r2SCAN+rVV10 run on Ag1 Cu3 In2 [P1] (remark: doubtful: the cell and its end members may not have kept one structure) finished: energy relative to the composition-weighted average of Ag2In and Cu2In in their C2/c forms = 1.375 meV per atom